We ran r2SCAN on HSE06 geometries on a lattice vacancy in c-Si (charge -1, spin 1/2, about C2v symmetry, nucleus: Si with 3 Si at 2.35 to 2.40 Å, with the most spin, mean of 2 alike) (remark: not the lowest state that a search found; the ground state is unsure) and found that its N↑ − N↓ in the atom's Voronoi cell is 0.252 electrons.

When a substitutional Co impurity at the Si site in 4H-SiC (4H polytype, charge 0, spin 1/2, on the hexagonal site of Si, about Cs symmetry, nucleus: Si with 4 C at 1.88 to 1.90 Å, 3.06 Å from the atom with the most spin, mean of 4 alike) is calculated with DD-PBE0 on HSE06 geometries (remark: may be spin-contaminated), the N↑ − N↓ in the atom's Voronoi cell is 0.001 electrons.